Simulation summary

When P63/mmc Hf(0001) on P4/nmm WO3(001) is calculated with r2SCAN+rVV10 with HSE06 band edges (remark: this method failed a lab check: a barrier's change between two metals on one substrate), the barrier height Φ_Bn is -0.92 eV and the barrier height Φ_Bp is 2.58 eV.
When a Ta5Si3/Si(001) stack, with interfacial Sn is calculated with r2SCAN with HSE06 band edges (remark: this method failed its lab check), the barrier height Φ_Bn is 0.50 eV and the barrier height Φ_Bp is 0.62 eV.
When Cr(110) deposited on Zr-terminated orthorhombic perovskite-structured SrZrO3(010) is calculated with r2SCAN+rVV10 with HSE06 band edges, the barrier height Φ_Bn is 1.37 eV.
When a La3Se4/SiGe(001) stack is calculated with r2SCAN with HSE06 band edges (remark: this method failed its lab check), the barrier height Φ_Bn is 0.38 eV and the barrier height Φ_Bp is 0.66 eV.
When a VP4/β-Ga2O3(001) stack is calculated with r2SCAN with HSE06 band edges (remark: this method failed its lab check), the barrier height Φ_Bn is 0.16 eV and the barrier height Φ_Bp is 4.03 eV.
When cubic BaNbO3(100)/tetragonal Si3Ge(210) [diamond structure (310)] is calculated with r2SCAN+rVV10 with HSE06 band edges (remark: this method failed a lab check: a barrier's change between two metals on one substrate), the barrier height Φ_Bn is 0.50 eV and the barrier height Φ_Bp is 0.32 eV.
We ran r2SCAN with HSE06 band edges on a CoSi2/Ge(110) stack and found that its barrier height Φ_Bn is 0.59 eV and its barrier height Φ_Bp is 0.06 eV.
When IrGe on AlGaN2(0001) is calculated with r2SCAN with HSE06 band edges (remark: this method failed its lab check), the barrier height Φ_Bn is 1.98 eV and the barrier height Φ_Bp is 2.21 eV.
We ran r2SCAN with HSE06 band edges on an Au3In/diamond(110) stack (remark: this method failed its lab check) and found that its barrier height Φ_Bn is 3.82 eV and its barrier height Φ_Bp is 1.48 eV.
We ran r2SCAN+rVV10 with HSE06 band edges on tetragonal WSi2(001)/tetragonal Ca2ZnN2(001) (remark: this method failed a lab check: a barrier's change between two metals on one substrate) and found that its barrier height Φ_Bn is 0.92 eV and its barrier height Φ_Bp is 0.68 eV.
When hexagonal V2AlC(0001)/trigonal InSiTe3(0001) is calculated with r2SCAN+rVV10 with HSE06 band edges (remark: this method failed a lab check: a barrier's change between two metals on one substrate), the barrier height Φ_Bn is 0.00 eV and the barrier height Φ_Bp is 0.87 eV.
We ran r2SCAN+rVV10 with HSE06 band edges on rhombohedral Ni3S2(01-12)/orthorhombic Sr2In2O5(100) (remark: this method failed a lab check: a barrier's change between two metals on one substrate) and found that its barrier height Φ_Bn is 0.71 eV and its barrier height Φ_Bp is 1.58 eV.
We ran r2SCAN+rVV10 with HSE06 band edges on cubic ZrRu(110)/trigonal ZrS2(0001) (remark: this method failed a lab check: a barrier's change between two metals on one substrate) and found that its barrier height Φ_Bn is 0.21 eV and its barrier height Φ_Bp is 1.46 eV.
When trigonal Ag2F(01-11)/cubic BP(110) is calculated with r2SCAN+rVV10 with HSE06 band edges (remark: this method failed a lab check: a barrier's change between two metals on one substrate), the barrier height Φ_Bn is 1.18 eV and the barrier height Φ_Bp is 0.77 eV.
We ran r2SCAN with hybrid band edges on a-Al0.8La0.2O1.5 deposited on GaN (remark: a learned potential made the glass; this method failed a lab check: barrier for electrons) and found that its electron barrier height is 2.337 eV.
When Nb(110) deposited on Sr-terminated orthorhombic perovskite-structured SrZrO3(101) is calculated with r2SCAN+rVV10 with HSE06 band edges, the barrier height Φ_Bn is 0.82 eV.
We ran r2SCAN+rVV10 with HSE06 band edges on TiSi2(021) [Cmcm]/monoclinic HfS3(001) (remark: this method failed a lab check: a barrier's change between two metals on one substrate) and found that its barrier height Φ_Bn is 0.06 eV and its barrier height Φ_Bp is 1.88 eV.
When ZrSi on BeTe(110) is calculated with r2SCAN with HSE06 band edges (remark: this method failed a lab check: a barrier's change between two contacts on one III–V crystal; this method failed a lab check: a barrier's change between two nitrides or other such compounds on Si or Ge), the barrier height Φ_Bn is 1.29 eV and the barrier height Φ_Bp is 1.12 eV.
When a WB2/GaAs(001) stack is calculated with r2SCAN with HSE06 band edges (remark: this method failed its lab check), the barrier height Φ_Bn is 0.48 eV and the barrier height Φ_Bp is 0.75 eV.
When Li(110) on MgAl2O4(001) (spinel structure) is calculated with r2SCAN+rVV10 with HSE06 band edges, the barrier height Φ_Bn is 1.68 eV.
When a Nb3In/GaAs(001) stack is calculated with r2SCAN with HSE06 band edges (remark: this method failed its lab check), the barrier height Φ_Bn is 0.64 eV and the barrier height Φ_Bp is 0.58 eV.
When NbAl3 on 6H-SiC(000-1) is calculated with r2SCAN with HSE06 band edges (remark: this method failed its lab check), the barrier height Φ_Bn is 1.96 eV and the barrier height Φ_Bp is 0.95 eV.
When Sb in place of Si at the interface of TiSi(010) on Si(110) (1.59×10¹⁴ per cm²) is calculated with r²SCAN (remark: an idealized interface; this method failed its lab check), the electron Schottky barrier height is 0.28 eV and the φ_B,p is 0.50 eV.
We ran r2SCAN with HSE06 band edges on AuAl2 on AlGaAs2(001) (remark: this method failed a lab check: a barrier's change between two contacts on one III–V crystal; this method failed a lab check: a barrier's change between two nitrides or other such compounds on Si or Ge) and found that its barrier height Φ_Bn is 1.13 eV and its barrier height Φ_Bp is 0.61 eV.